Computed values

Ba3Ho4O9 (R32) by HSE06 (remark: 4f levels left out) => calculated band gap 4.74 eV
Dy3Lu2Te7 (C2/m) by r²SCAN => volume 31.3 Å³/atom
triclinic KCu7P16 (P1, no. 1) by r²SCAN => volume 17.6 Å³/atom
Zn2V3O8 (P31c) by r2SCAN+U => density 4.98 g/cm³, energy above competing phases 28 meV/atom
tetragonal Sr2CuCrO3S (P4/nmm, no. 129) by r2SCAN+rVV10 => shear modulus 65 GPa, Young's modulus 162 GPa
rhombohedral Mg2CdTeO6 (R3, no. 146) by HSE06 => calculated band gap 3.84 eV
monoclinic LiIn2PSe2 (Cc, no. 9) by HSE06 => volume 26.2 Å³/atom
ε-VO(PO4) (Cc) by DD-r2SCANH => excess of the least direct gap over the band gap by DD-r2SCANH 0.03 eV
orthorhombic Ge2S (Cmcm, no. 63) by r2SCAN+D4 => bulk modulus 34 GPa
tetragonal Ta3Te2 (I4/mmm, no. 139) by r2SCAN+rVV10 => volume 22.3 Å³/atom
orthorhombic Sr5Sn2P6 (Pbam, no. 55) by HSE06 => volume 27.0 Å³/atom
monoclinic FeNb3Se10 (Pm, no. 6) by r2SCAN+rVV10 => net magnetic moment 0.00 μB/atom
Zr6O (P-31m), (11-23) surface by r²SCAN => surface energy 1.90 J/m2
orthorhombic ZrTa3C4 (Cmmm, no. 65), (010) face by r²SCAN => surface energy 1.69 J/m2
triclinic In3AsSe6 (P-1, no. 2) by r2SCAN+rVV10 => density 5.44 g/cm³, energy above competing phases 35 meV/atom, cohesive energy 3.23 eV/atom
tetragonal MnNi4Ga3 (P4/mmm, no. 123) by r²SCAN => root-mean-square Fermi velocity 4.49 10⁵ m/s, plasma frequency along a 5.20 eV, plasma frequency along b 5.20 eV, plasma frequency along c 2.88 eV